Calculated properties

With r2SCAN on HSE06 geometries, we obtain for a vanadium-for-Al substitution in alpha-alumina (charge 0, spin 1, about C3 symmetry, nucleus: Al with 6 O at 1.85 to 1.97 Å, 2.81 Å from the atom with the most spin, mean of 3 alike) a quadrupole coupling eQVzz/h of ²⁷Al of 1.61 MHz and a net spin on the atom (in its Voronoi cell) of 0.002 electrons.
With DFT (r2SCAN), we obtain for an O atom (bonded to 2 Ga; 3.42 Å from the defect) at an O vacancy with one H 2.2 Å away (charge -1; as H on metal; the missing O was bonded to 2 Ga and 1 Zn; the metals nearest to the vacant site are Ga at 1.2 Å, Zn at 1.9 Å, Ga at 2.4 Å, Ga at 2.7 Å and Zn at 3.1 Å) in amorphous gallium zinc oxide with an atomic Ga:Zn ratio of 2:1 (remark: such values missed their lab check; a learned potential made the glass; metals trap two of the electrons) a quadrupole coupling C_Q of ¹⁷O of 4.72 MHz and a field-gradient asymmetry η of 0.78.
With LAK on r2SCAN geometries, we obtain for an O atom (bonded to 1 Ga and 3 Zn at 1.82 to 2.11 Å) in amorphous gallium zinc oxide with an atomic Ga:Zn ratio of 1:5 (defect-free, melt-quenched sample 6) (remark: such values missed their lab check; a learned potential made the glass) a quadrupole coupling C_Q of ¹⁷O of 2.25 MHz.
Calculations on In on Hf's site next to Lu on Hf's site in monoclinic HfO2 [P21/c] (net spin 1 μB at charge -1 and 0 μB at charge -2, in a metastable form at charge -2) with HISS (remark: one charge is never the lowest (negative U); the pair isn't bound at some charges; the host also self-traps holes; such values missed their lab check) yield a vertical emission energy if radiative (hole capture at charge -2) of 0.23 eV and a vertical photoionization energy (hole release from charge -1) of 2.97 eV.
Calculations on near-interface H interstitial in GeO<sub>2</sub>/Ge(111) (distance to interface 1 = 1.2 Å, in a-GeO<sub>2</sub>, CN(O) = 1 at q = +1, CN(O) = 1 at q = -1) with hybrid DFT (HSE06) (remark: one site in one model; the H stays a proton, with its electrons on the stack's own atoms) yield a net spin moment (charge state -1) of 0.00 μB, a length of the H atom's shortest bond, to O (charge state -1) of 0.972 Å and an intrinsic atomic orbital (IAO) charge of the H atom (charge state -1) of 0.38 e.
Calculations on an O atom (bonded to C; O-C 1.14 Å; one of 3 alike) of intact adsorbed Mo(CO)6 on β-Si<sub>3</sub>N<sub>4</sub> (0001) surface without adsorbates (at a coverage of 0.67/nm²) with PBEsol ΔSCF on r2SCAN+rVV10 geometries (remark: its lab check passed, but had no case like this; the surface is metastable, as it has a lower form; at best metastable, as a reacted form is lower) yield a core-level O 1s binding energy (from the vacuum level of the adsorbate-free surface, calibrated to one measured line) of 538.83 eV.
With DFT-PBEsol, we obtain for a single Fe adatom at a close-packed step of Pt(100) (remark: the same calculation in r2SCAN+rVV10 missed its lab check on metal adatoms) an adsorption energy at the step's foot, from the free atom (negative if bound) of -5.971 eV.
Calculations on the dissociation HCHO* → CH<sub>2</sub>* + O* on the Mo(110) surface precovered with 1.1 toluene molecules per nm² (A = 1.75 nm²) with harmonic transition-state theory on optB88-vdW//rev-vdW-DF2 (remark: the same calculation in rev-vdW-DF2 missed its lab check on clean surfaces' barriers) yield a log10 of the forward rate constant in s⁻¹ (200 °C) of 9.5, a log10 of the forward rate constant in s⁻¹ (300 °C) of 10.2, a log10 of the forward rate constant in s⁻¹ (400 °C) of 10.6 and a log10 of the backward rate constant in s⁻¹ (300 °C, per site at unit coverages) of -4.5.
With spin-polarized r2SCAN+rVV10 on geometries relaxed without spin, we obtain for a shorted FeCAP made of (001)-oriented Pca21 Hf<sub>0.5</sub>Zr<sub>0.5</sub>O<sub>2</sub> and (100)-oriented, oxygen-terminated IrO<sub>2</sub> electrodes (8 cation planes thick, ordered alloy, rutile IrO2 strained to fit the film, abrupt single-domain model, polarization counted from cubic fluorite, with 1/2 O removed and 1/2 F added for each outermost cation at its top interface, at the top electrode) (remark: the same calculation in r2SCAN+rVV10 missed its lab check; an electrode reconstructed; includes any change in the interface's bonding) a change in the electron barrier on polarization switching (pointing away from the electrode minus toward it) of 0.94 eV.
With r2SCAN on HSE06 geometries, we obtain for antisite N on the B sublattice paired with antisite N on the B sublattice (N<sub>B</sub>–N<sub>B</sub>) in h-boron nitride (at the measured lattice, charge -1, spin 1/2, about C1 symmetry, nucleus: N with 2 N at 1.42 Å, part of the defect and with the most spin) (remark: a lower, rearranged state exists; in a test radical the isotropic part was over 25% off the all-electron value) an isotropic ¹⁴N hyperfine coupling a of 59.9 MHz and an axial ¹⁴N hyperfine coupling b (A∥ = a + 2b) of 34.3 MHz.
Calculations on an untwisted (0°) bilayer of MgCl<sub>2</sub> atop PtS<sub>2</sub> with the stacking sequence AbC AbC (bottom-up stacking notation, uppercase anions, strained into a commensurate 1×1 cell) with optB86b-vdW (remark: not checked against measurements) yield an interlayer spacing between the facing atomic planes of 3.045 Å, an electrostatic potential step (vacuum above minus below) of 223.7 mV, an interlayer shear mode of rigid layers of 19.9 cm-1 and an interlayer breathing mode of rigid layers of 35.9 cm-1.
Calculations on a substitutional H on an O site in amorphous indium niobium oxide (In/Nb = 5/1) (at E<sub>F</sub> = E<sub>CBM</sub>, against ½O<sub>2</sub> and ½H<sub>2</sub>) with HSE06 (relaxed in HSE06) (remark: a learned potential made the glass; not checked against measurements; single trapped electrons weren't searched, and may be lower in hybrids) yield a standard deviation over sites of the formation energy (charge +1) of 0.20 eV.
Calculations on a Nb-for-Mg substitution (Nb<sub>Mg</sub>) in ordered Mg<sub>0.125</sub>Zn<sub>0.875</sub>Se [F-43m, No. 216] (alloy with ordered site occupancies) with DFT (r2SCAN) (remark: the spin is unsure) yield a unpaired electrons (charge +3) of 0.0, a unpaired electrons (charge +2) of 1, a unpaired electrons (charge +1) of 2, a unpaired electrons (charge 0) of 3, a local moment on the Nb atom (charge +2, in its PAW sphere) of 0.76 μB and a local moment on the Nb atom (charge +1, in its PAW sphere) of 1.42 μB.
With r2SCAN on r2SCAN+rVV10 geometries, we obtain for a vacuum-separated Hf<sub>0.5</sub>Zr<sub>0.5</sub>O<sub>2</sub> (011) slab containing 4 cation planes and constructed from the non-centrosymmetric orthorhombic structure (space group Pca2_1) (adsorbed OH⁻/H⁺ pairs at 1 per 37 Å² (anion on the positive face, cation on the negative), alternately stacked Hf and Zr planes, polar direction parallel to c) (remark: not checked against measurements; the bare film is only metastable) an energy change from the bare film (per pair of charges put on the faces, taking up H2O, negative if favorable) of -3.269 eV.
Calculations on an O vacancy holding one H in amorphous SnO2 (mean over sites) with DD-PBE0 + transition-state theory with r2SCAN prefactors (remark: a learned potential made the glass; not checked against measurements; in r2SCAN it would probably ionise first at some sites) yield a log10 of the lowest-barrier hop's rate per second (charge +1, H moves among the metals, at 100 °C) of -7.8, a log10 of the lowest-barrier hop's rate per second (charge +1, H moves among the metals, at 250 °C) of -1.8 and a log10 of the lowest-barrier hop's rate per second (charge +1, H moves among the metals, at 400 °C) of 1.6.
With r2SCAN+rVV10, we obtain for a top Ga atom (originally bonded to 5 F) carrying 3 C2H5 (the surface has 3 F fewer) on amorphous GaF3 (1.39 nm² cell) (remark: a state may be metastable; one site of one small amorphous model) a Bader charge of the Ga atom of 1.38 e, a total Bader charge of the ligands of -0.84 e, an outward displacement of the Ga atom of 1.77 Å, a length of the Ga atom's shortest bond to the surface of 1.98 Å and a number of the Ga atom's remaining bonds to the surface of 1.
With PBEsol ΔSCF on r2SCAN+rVV10 geometries, we obtain for a Cl atom (in ClP; bonded to P; accepting an H bond from O) of reacted PCl3 (split into ClP (on O) and 2 × Cl (on Zr)) on surface-hydroxylated m-ZrO<sub>2</sub>(-111) (4.5 OH_br/nm²) (at a coverage of 0.75/nm²) (remark: its lab check passed, but had no case like this; other products may be lower) a core-level Cl 2p3/2 binding energy (from the vacuum level of the adsorbate-free surface, calibrated to one measured line) of 203.44 eV.
With ωB97M-V/C-PCM//B3LYP-D4, we obtain for aqueous Si-O bond cleavage of Si(OH)<sub>3</sub>-OAl(OH)<sub>3</sub>⁻ (Al silicate cluster model) by H<sub>3</sub>PO<sub>4</sub> (plus 3 explicit H2O, etchant conc. 1 M, proceeding associatively) (remark: this method missed its lab check; includes the metal's uptake of water; the metal may hold too few waters; forms with a further bridge, which can be much lower, were left out) a Gibbs energy of the first transition state relative to the separated reactants (Si-O forms, 25 °C) of 47.4 kJ/mol and a Gibbs energy of the first intermediate relative to the separated reactants (adduct, 25 °C) of 21.8 kJ/mol.
With transition-state theory on PBEsol with r2SCAN+rVV10's prefactor, we obtain for the Cu adatom on pseudomorphic 2 ML Al/Ru(0001) (remark: not checked against measurements; the adatom is metastable, as it's lower once it enters or rearranges the surface; the added element's arrangement is assumed; only a scale, as the barrier is under 3 kT) a rate per path of hopping in the easiest direction (25 °C) of 2.3e+12 s⁻¹.
With DFT (r2SCAN), we obtain for an In atom (with a share of the trapped electrons; neighbours O at 2.05, 2.06 and 2.19 Å; nearest metal In at 2.82 Å; 2.88 Å from the defect) at an O vacancy holding one H (charge -1; as H on metal; the missing O was bonded to 3 In; nearest metals In at 1.7 Å, In at 2.0 Å, In at 2.3 Å, In at 2.9 Å and Zn at 3.4 Å) in amorphous indium zinc oxide with an atomic In:Zn ratio of 5:1 (remark: not checked against measurements; a learned potential made the glass; the structure isn't a minimum in HSE06; it may ionize in a larger cell; metals trap two of the electrons, and in HSE06 such forms are almost never as stable as charge +1; without the cell's charged background, about 0.2 eV higher per unit of positive charge; with the core hole its sign may differ) an initial-state In 1s binding-energy shift (relative to its element's mean in the defect-free film) of 0.15 eV and an initial-state In 1s binding-energy shift (relative to the same atom without the defect) of 0.16 eV.
Calculations on an O atom (neighbours Ga at 1.83 Å (which has 4 O), Ga at 1.87 Å (5 O), Ga at 1.88 Å (4 O)) in amorphous gallium zinc oxide with an atomic Ga:Zn ratio of 5:1 (quenched, defect-free, sample ID 4, 1 eV broadening applied, energy calibrant: measured ZnO peak) with LAK with a full core hole on r2SCAN geometries (remark: such values missed their lab check; a learned potential made the glass) yield an onset of the O K-edge absorption (where the cross-section reaches 0.25 Mb) of 533.36 eV, a centroid of the O K-edge absorption (over 528 to 548 eV) of 538.87 eV, a peak energy of the O K-edge absorption (1st of 2 peaks) of 536.1 eV and a peak energy of the O K-edge absorption (2nd of 2 peaks) of 538.4 eV.
Calculations on an O atom (bonded to 2 In and 2 Zn; 3.89 Å from the defect) at interstitial H (charge -1; as a hydroxyl; nearest metals Zn at 2.5 Å, Zn at 2.6 Å, Zn at 2.7 Å, In at 2.9 Å and Zn at 3.2 Å) in amorphous indium zinc oxide with an atomic In:Zn ratio of 1:1 with DFT (r2SCAN) (remark: such values missed their lab check; a learned potential made the glass; it may ionize in a larger cell; metals trap two of the electrons, and in HSE06 such forms are almost never as stable as charge +1) yield a quadrupole coupling C_Q of ¹⁷O of -1.44 MHz and a field-gradient asymmetry η of 0.35.
With HSE06 + one-dimensional multiphonon theory, we obtain for a substitutional C atom paired with a substitutional N atom (C<sub>Si</sub>–N<sub>Si</sub>) in diamond cubic silicon (spin magnetic moments of 1 and 0 μB in charge states 0 and -1, respectively) (remark: other routes probably dominate; such values missed their lab check badly, and real capture can be far faster) a direct multiphonon capture cross-section at 300 K (electron capture at charge 0) of 8.2e-19 cm², a direct multiphonon capture cross-section at 150 K (electron capture at charge 0) of 1.7e-19 cm², a direct multiphonon capture cross-section at 450 K (electron capture at charge 0) of 3.6e-18 cm², a direct multiphonon capture coefficient at 300 K (electron capture at charge 0) of 1.7e-11 cm³/s and an activation energy of the capture cross-section near 300 K (electron capture at charge 0) of 0.08 eV.
Calculations on gaseous IrH(OH)Cl3 with r2SCAN-D4//ωB97X-D3(BJ) (remark: strong spin-orbit coupling is left out) yield an energy of the singlet relative to the triplet of 36.6 kJ/mol.